crystal & symmetry & method & remark & energy of mixing from Hf2CrIr and Ti2CrIr in the P4/mmm structure [meV/atom] \\
\hline
HfTiCrIr intermetallic & I4/mmm & WC & doubtful: it includes the strain energy of another functional's geometry & 44.15 \\